Zn2Cu2Hf in Pmmn, No. 59 | r2SCAN meta-GGA | spectral position of the reflectivity minimum 440 nm | reflectivity at the bottom of the spectral dip 43 %
C2H2CuN3 in P-1, No. 2 | r²SCAN+rVV10 | B_0 39 GPa